First-principles data

With r2SCAN meta-GGA, we obtain for an O atom (bonded to 2 In and 1 Ga at 1.84 to 2.18 Å) in a-InGaZnO (In:Ga:Zn = 3:1:2) (pristine structure from quench run 2) (remark: such values missed their lab check; a learned potential made the glass) an oxygen-17 quadrupolar coupling C_Q of 4.48 MHz and a η (EFG) of 0.35.

Calculations on an O atom (bonded to 1 In and 2 Ga at 1.81 to 2.19 Å) in a-InGaZnO (In:Ga:Zn = 1:2:1) (pristine structure from quench run 3) with HSE06 on r²SCAN geometries (remark: such values missed their lab check; a learned potential made the glass) yield an oxygen-17 quadrupolar coupling C_Q of 5.82 MHz.